Calculations on HfCd [P4/nmm] (r2SCAN structure) with PBEsol + Boltzmann transport with a constant mean free path (remark: the same calculation in r2SCAN missed its lab check; a component's sign depends on the scattering that is assumed) yield an ordinary weak-field Hall coefficient at 295 K (negative if electron-like) (field along a) of 5.05 ×10⁻¹⁰ m³/C, an ordinary weak-field Hall coefficient at 295 K (negative if electron-like) (field along c) of -1.14 ×10⁻¹⁰ m³/C and an ordinary weak-field Hall coefficient at 295 K (negative if electron-like) (averaged over directions) of 2.99 ×10⁻¹⁰ m³/C. Calculations on the etch step (*N)2SiF2 + HCOOH(g) → (*N)SiF2(OCHO) + *NH (HCOOH breaking the Si-N back bond; once the site has reacted with 1 HF; the site also has a dative bond to *NH2) on β-Si3N4(0001) with surface group densities of 6.0 nm⁻² for NH2 and 6.0 nm⁻² for NH (in-plane cell area of 1.50 nm²) with r2SCAN+rVV10 (remark: other bonds change too) yield a length of the new Si-O bond in the product of 1.66 Å and a length of the new N-H bond in the product of 1.01 Å. With DD-RSH-CAM, we obtain for Mn at an interstitial site in sinoite (Si2ON2) (remark: a lower state may be missing; less sure for a partly filled d or f shell; the host's gap may be too wide; this method missed its lab check) a transition level above valence band (-1/-3) of 7.66 eV and a transition level below conduction band (-1/-3) of 0.45 eV. With LAK, we obtain for interstitial H in a stack of amorphous HfO2 between TiN(001) electrodes with 5.2 more O per nm² (9.9 Å from the electrode's outer plane at interface 1, in the amorphous HfO2, 8.6×10¹³ per cm²) (remark: one site in one model) a charge state at the electrode's Fermi level of 1 e, a number of Bader electrons that the electrode gains from the defect of 0.36 and a Bader charge of the H atom of 0.63 e. With DFT-HSE06, we obtain for a Si atom (bonded to 1 H at 1.48 Å and 3 Si at 2.34 to 2.40 Å; 0.6 Å into the Si from the interface) in a stack of Si(001)–HfO2 interface (remark: one small model of the interface) an intrinsic-atomic-orbital (IAO) charge of Si (ground state) of 0.05 e. With HSE06-D3(BJ)//r2SCAN+rVV10, we obtain for the etch step (*Si)SiF3 + H2O(g) → *SiH + SiF3(OH)(g) (H2O breaking the last Si-Si back bond; once the site has reacted with 2 F2) on (2×1) Si(100) with one fluorine atom chemisorbed on each atom of the surface dimers (in-plane cell area of 1.18 nm²) (remark: its k-points omit Γ, so the gap may be too wide) a calculated gap of the thin slab with its surface states (before the step) of 2.08 eV, a highest occupied level of the slab (before the step, relative to vacuum) of -7.27 eV and a lowest unoccupied level of the slab (before the step, relative to vacuum) of -5.18 eV. With DFT-r2SCAN, we obtain for vacancy-mediated migration of Ru in Cu [Fm-3m] (substitutional on the Cu site, paired with V_Cu) (remark: this method missed its lab check on differences between solutes) an activation energy of diffusion with equilibrium vacancies of 2.37 eV and an activation energy of diffusion at a fixed vacancy concentration of 1.21 eV. With optB88-vdW//rev-vdW-DF2, we obtain for dissociation of adsorbed Al(C2H5) into Al* and C2H5* on Al/Co-terminated CoAl(110) (remark: this method puts whole depositions too far uphill) a reaction energy (each species adsorbed separately) of 0.69 eV.